With r2SCAN meta-GGA, we obtain for Ba<sub>2</sub>MgZn<sub>4</sub>Sn<sub>3</sub> (#115) an unscreened Drude plasma energy of 3.43 eV, a lowest principal unscreened plasma frequency of 2.05 eV, a lowest plasmon excitation energy of 11.30 eV, an α<sub>s</sub> (opaque sample) of 45 %, a visible light transmission (VLT) through a 10 nm film of 19 % and a bandwidth of hyperbolic dispersion of 0.00 eV. Calculations on NiPtGe<sub>2</sub> (#31) with r2SCAN meta-GGA yield an unscreened Drude plasma energy of 4.48 eV, a lowest principal unscreened plasma frequency of 4.18 eV, a lowest plasmon excitation energy of 18.59 eV, an α<sub>s</sub> (opaque sample) of 45 %, a visible light transmission (VLT) through a 10 nm film of 21 % and a bandwidth of hyperbolic dispersion of 0.00 eV.